1. Ru(0001) (clean surface), bis(cyclopentadienyl)dimethylhafnium adsorbed on a full inhibitor layer of butanethiol (bound by BuSH → C4H9S* + ½ H2; 5.7 per nm²), less one molecule per cell,, cell footprint 1.57 nm², gas pressure set to 10 Pa: transition-state theory on rev-vdW-DF2//r2SCAN+rVV10 (remark: not checked against measurements; with estimated vibrations) lg θeq for molecular adsorption at 250 °C, with no reactions considered -8.9